Calculated properties

Compound	System	Functional	Remark	¹⁷O QCC (C_Q) [MHz]
InGaZnO$_{4}$ (amorphous)	O atom (bonded to 2 In, 1 Ga and 1 Zn; to 1 In, 1 Ga and 2 Zn without the defect; 2.80 Å from the defect) at interstitial H (charge +1; as a hydroxyl; nearest metals Zn at 2.4 Å, Zn at 2.5 Å, Zn at 2.6 Å, In at 2.7 Å and Zn at 2.9 Å)	LAK on r²SCAN geometries	such values missed their lab check; a learned potential made the glass; includes a lasting rearrangement of the glass	2.84